When the Hf-Zr-Ag compound HfZr4Ag (#123) is calculated with LDA, the formation energy from the elements is -0.05 eV atom⁻¹.